DFT results

V5Te4 (vanadium telluride) in No. 12, at 600 K; r2SCAN meta-GGA; median speed of the phonons responsible for heat conduction along the easiest heat-flow direction: 2.0 km/s; median τ_ph (heat carriers, highest-κ direction): 9.2 ps
Tl2CdSnTe4 (thallium cadmium tin telluride) in No. 121, at 300 K; r2SCAN+rVV10; median speed of the phonons responsible for heat conduction along the easiest heat-flow direction: 0.98 km/s; median τ_ph (heat carriers, highest-κ direction): 2.7 ps
Li4SrN2 (lithium strontium nitride) in No. 141, at 300 K; r2SCAN meta-GGA; median group velocity of heat-carrying phonons along the direction of lowest thermal conductivity: 3.0 km/s; median relaxation time of heat-carrying phonons along the lowest-κ direction: 20 ps
CsCuO2 in Cmcm, at 300 K; r2SCAN meta-GGA; median speed of the phonons responsible for heat conduction along the easiest heat-flow direction: 5.0 km/s; median τ_ph (heat carriers, highest-κ direction): 1.4 ps